Calculated properties

Crystal; Symmetry; Theory; Rigidity modulus [GPa]; Elastic modulus [GPa]
ordered Hf0.5Zr0.5O2; P21; DFT (r2SCAN); 97; 251
RuSm3; Pnma; DFT (r2SCAN); 21; 55
AgAlMg2S4; Pmn21; DFT (r2SCAN); 21; 56
Mg4Mn5O18Te3; C2/c; r²SCAN+U; 46; 122
Ba3Bi4O12; Im-3m; DFT (r2SCAN); 74; 185
O12W2Y5; C2/m; r²SCAN+rVV10; 80; 208
Al6MnSi2; P-62m; DFT (r2SCAN); 52; 131
Nb3Te4; P63/m; DFT (LDA); 45; 112
SrLaAgS3; C2/m; DFT (r2SCAN); 26; 68
AsB2Ir5Mg2; P4/mbm; DFT (r2SCAN); 96; 253
Al4Ca3O10Zn; Pca21; DFT (r2SCAN); 60; 151
1T-CrTe2; P-3m1; r²SCAN+U+rVV10; 13; 36